First-principles data

When an O atom (bonded to 1 In, 1 Ga and 1 Zn at 1.81 to 2.29 Å) in InGaZnO<sub>4</sub> (amorphous, low density, 5.24 g/cm³) (quenched structure 7, no defects) is calculated with DFT (r2SCAN) (remark: such values missed their lab check; a learned potential made the glass), the C_Q(¹⁷O) is 5.14 MHz and the quadrupolar asymmetry parameter η<sub>Q</sub> is 0.18.